According to PBEsol ΔSCF on r²SCAN+rVV10 geometries, a surface Ru atom (bonded to O and 9 Ru, and to Cl of the adsorbate; 1.1 Å below the adsorbate-free surface's top heavy atom; one of 2 alike) beside reacted WOCl4 (split into Cl3OW (on O and Ru) and Cl (on Ru)) on Ru(0001) with a quarter monolayer of atomic oxygen adsorbed at hcp hollows in a (2×2) arrangement (coverage = 0.99/nm2) (remark: its lab check passed, but had no case like this; other products may be lower) has a core-level Ru 3d5/2 binding energy (from the Fermi level, calibrated to one measured line) of 280.10 eV and a core-level Ru 3d5/2 binding-energy shift (relative to the substrate's own line) of 0.11 eV.